First-principles data

V_O–La complex (2 La in place of 2 Hf adjacent to the vacancy) near the HfO2/In2O3 interface (both amorphous), z = 0.0 Å into amorphous HfO2, with z = 0 at interface 1 by DFT-r2SCAN (remark: one site in one model; the defect moves or rebonds away from this site; the same calculation in HSE06 missed its lab check) -> +2/0 CTL referenced to the VBM of amorphous In2O3 0.38 eV